zinc selenide (001) contacted by titanium aluminide by r2SCAN with HSE06 band edges (remark: this method failed a lab check: a barrier's change between two contacts on one III–V crystal; this method failed a lab check: a barrier's change between two nitrides or other such compounds on Si or Ge) -> n-type Schottky barrier height 1.09 eV, p-type Schottky barrier height 1.20 eV
Y5Si3 on AlP(001) by r2SCAN with HSE06 band edges (remark: this method failed its lab check) -> n-type Schottky barrier height 0.36 eV, p-type Schottky barrier height 1.90 eV
perovskite neodymium scandate (001)/orthorhombic strontium stannate (001) interface by r2SCAN+rVV10 -> work of interfacial separation 3.30 J/m2, shortest nearest-neighbour distance across the interface 2.06 Å, interfacial dipole -0.51 eV
interface between crystalline ruthenium and hafnium silicate, with 4.5 O/nm² at the interface by r²SCAN (remark: a learned potential made the glass) -> vacuum work function of the electrode cleaved from the insulator 5.630 eV, work of separation with slabs frozen at the interface geometry 1.062 J/m2
fluorite-type nickel disilicide (110)/hexagonal aluminum nitride (11-20) interface by r2SCAN+rVV10 -> shortest nearest-neighbour distance across the interface 1.83 Å, interfacial dipole 1.52 eV
P21/c ZnAs2(010) on F-43m GaN(110) by r2SCAN+rVV10 with HSE06 band edges -> VBO (film relative to the substrate) 1.57 eV, CBO (film relative to the substrate) -0.56 eV
tetragonal yttrium disilicide (001)/cubic rubidium chloride (100) by r2SCAN+rVV10 with HSE06 band edges (remark: this method failed a lab check: a barrier's change between two metals on one substrate) -> n-type Schottky barrier height 2.70 eV, p-type Schottky barrier height 3.59 eV
interface between Pd3Y and silica by r²SCAN (remark: a learned potential made the glass) -> effective work function (EWF) 4.104 eV, vacuum work function of the electrode cleaved from the insulator 3.530 eV, work of separation with slabs frozen at the interface geometry 1.334 J/m2